Computed values

When C12H28N12O2 [P-1] is calculated with r²SCAN+rVV10, the electron effective mass for density of states calculations is 12 mₑ, the electron effective density of states (Nc) at 300 K is 1e+21 cm⁻³, the energy difference between the first and second conduction bands is 2.51 eV, the valence-band density-of-states effective mass is 26 mₑ, the Nv at 300 K is 3.3e+21 cm⁻³ and the energy spacing of the two uppermost valence bands is 0.37 eV.